Calculated properties

We ran transition-state theory with Eckart tunneling on ωB97M-V//ωB97X-D3(BJ) on the gas-phase proton-transfer reaction SiH₃N(CH₃)₂ + CH₃CH(CH₃)OH → SiH₃OCH(CH₃)₂ + HN(CH₃)₂ (remark: this method missed its lab check on rates) and found that its log10 of the ratio of reaction rate to collision rate at 100 °C in the high-pressure limit is -13.6, its log10 of the ratio of reaction rate to collision rate at 200 °C in the high-pressure limit is -12.2, its log10 of the ratio of reaction rate to collision rate at 300 °C in the high-pressure limit is -11.3 and its log10 of the ratio of reaction rate to collision rate at 400 °C in the high-pressure limit is -10.6.